crystal  symmetry  case  method  remark  net unpaired spin on all lithium atoms combined [electrons]  net unpaired spin on all nitrogen atoms combined [electrons]  net unpaired spin on all oxygen atoms combined [electrons]  net unpaired spin on all silicon atoms combined [electrons]
α-quartz SiO2  P3_221, trigonal  Li interstitial paired with N substituting for O (Li_{i}–N_{O}), defect charge -1, electron spin 1/2, point symmetry ~C1  HSE06 hybrid DFT  this charge is never the stable one  0.00  0.00  0.45  0.55